Simulation summary

Y₂Sc₃In₂N₇ [R3m, #160], (0001) plane strained biaxially by +1% / PBEsol / atomic volume 12.6 A^3/atom
Sn₂Si₃ [Imm2, #44] / PET-OMAD-S (machine-learned potential) / atomic volume 25.3 A^3/atom